transition-state theory on HSE06-D3(BJ)//r²SCAN+rVV10 predicts that the reaction F* + HfCp(NMe2)3 → NMe2* + Hf(C5H5)F(NMe2)2 (HfCp(NMe2)3 = (cyclopentadienyl)tris(dimethylamido)hafnium) on amorphous HfO2 bearing 6.7 fluorine atoms per square nanometer (surface cell area 1.19 nm², p = 10 Pa) (remark: not checked against measurements; one patch of a glass that a learned potential made; the slab has a lower form) has a Arrhenius activation energy of desorption of the gaseous product (250 °C) of 1.48 eV and a log10 of the rate constant of desorption of the gaseous product in s⁻¹ (250 °C) of 6.1.